{"formula": "CdYLa2", "sg": "P4/mmm", "xc": "r²SCAN+SOC", "Fermi velocity averaged over the Fermi surface [10⁵ m/s]": 2.647}
{"formula": "GaZr6Sb", "sg": "Pm-3", "xc": "DFT (LDA)", "density of states N(E) averaged over approximately E_F ± 0.2 eV [states/eV per atom]": 1.326}
{"formula": "NbSe2Br2", "sg": "P-1", "xc": "r²SCAN+D3(BJ)", "remark": "without LO-TO splitting", "highest Γ-point phonon frequency [cm^-1]": 348}
{"formula": "Si2GeS6", "sg": "Fdd2", "xc": "DFT (r2SCAN)", "static ε_r": 6.0}
{"formula": "Na4H2O2BrCl", "sg": "Pm", "xc": "DFT (r2SCAN)", "remark": "without LO-TO splitting", "highest Γ-point phonon frequency [cm^-1]": 3773}
{"formula": "AlSiCN", "sg": "P3m1", "case": "-3% isotropic strain within the (11-20) plane", "xc": "DFT (LDA)", "atomic volume [Å^3/atom]": 9.7}
{"formula": "InYGe2O7", "sg": "C2", "xc": "MS1", "E_form [eV per atom]": -2.26}
{"formula": "Sc9Hf2Zr", "sg": "Immm", "xc": "HSEsol", "density of states N(E) averaged over approximately E_F ± 0.4 eV [states/eV per atom]": 1.205}